Computed values

Task: estimate the GGA-PBEsol result for CsNa2LaBr6 (space group R3).
Answer: bulk modulus 13 GPa

Q: What does GGA-PBEsol give for hexagonal La2TeSeH2 (space group #187)?
A: The bulk modulus is 73 GPa.

Q: What does PET-OMat-S (machine-learned potential) give for rhombohedral InGa4P2As3 (space group #160)?
A: The bulk modulus is 62 GPa.

Task: estimate the MACE-MPA-0 (machine-learned potential) result for tetragonal Ta3Pd2Zn (space group #99).
Answer: bulk modulus 175 GPa

Q: What does HSE give for GeSn4C (space group Cm)?
A: The bulk modulus is 64 GPa.

Task: estimate the SevenNet-l3i5 (machine-learned potential) result for monoclinic Ti4S5O (space group #5).
Answer: bulk modulus 76 GPa

Task: estimate the vdW-DF-C09 result for rhombohedral NaICl6 (space group #148).
Answer: bulk modulus 26 GPa

Q: What does PET-MAD-S 1.6 (machine-learned potential) give for Al2SSe2 (space group C2/m)?
A: The bulk modulus is 54 GPa.